DFT results

Compound  Space group  Method  Remark  Formation energy [eV/atom]
YCI  No. 12  r2SCAN+rVV10  -  -1.23
PdPt$_{3}$Ge$_{2}$Si$_{2}$  No. 6  PET-MAD-S 1.6 (machine-learned potential)  -  -0.54
PtNiSi$_{2}$  No. 31  DFT (PBE)  -  -0.57
W2MoSiGe5  C2  RPBE  doubtful: it includes the strain energy of another functional's geometry  0.08